Calculated properties

r2SCAN meta-GGA run on Pd8Te (I4/mmm, No. 139), (100) surface plane, thickness t = 8.3 Å finished: mean distance to the nearest neighbour = 2.689 Å, distance between the film's outermost nuclei = 6.810 Å, shortest distance between two atoms = 2.674 Å
r2SCAN meta-GGA run on NbTi2Ge6 (C222, No. 21), (001) surface plane, thickness t = 20.2 Å finished: mean distance to the nearest neighbour = 2.639 Å, distance between the film's outermost nuclei = 18.30 Å, shortest distance between two atoms = 2.588 Å
r2SCAN meta-GGA run on PtRh2Ru (P4mm, No. 99), (110) surface plane, thickness t = 7.6 Å finished: mean distance to the nearest neighbour = 2.594 Å, distance between the film's outermost nuclei = 5.712 Å, shortest distance between two atoms = 2.528 Å
r2SCAN meta-GGA run on InTeS2 (R-3m, No. 166), (11-20) surface plane, thickness t = 13.2 Å finished: mean distance to the nearest neighbour = 2.582 Å, distance between the film's outermost nuclei = 11.65 Å, shortest distance between two atoms = 2.503 Å
r2SCAN meta-GGA run on Hf3ZrC2Sn2 (P3m1, No. 156), (11-20) surface plane, thickness t = 5.0 Å finished: mean distance to the nearest neighbour = 2.368 Å, distance between the film's outermost nuclei = 3.312 Å, shortest distance between two atoms = 2.127 Å
r2SCAN meta-GGA run on Hf3C2N (P-3m1, No. 164), (10-10) surface plane, thickness t = 8.4 Å finished: mean distance to the nearest neighbour = 2.149 Å, distance between the film's outermost nuclei = 7.147 Å, shortest distance between two atoms = 2.054 Å
r2SCAN meta-GGA run on ZnAu2PtSc4 (R-3m, No. 166), (11-20) surface plane, thickness t = 9.4 Å finished: mean distance to the nearest neighbour = 2.750 Å, distance between the film's outermost nuclei = 7.333 Å, shortest distance between two atoms = 2.670 Å
r2SCAN meta-GGA run on Al2CuTi (R-3m, No. 166), (11-20) surface plane, thickness t = 4.2 Å finished: mean distance to the nearest neighbour = 2.560 Å, distance between the film's outermost nuclei = 2.809 Å, shortest distance between two atoms = 2.431 Å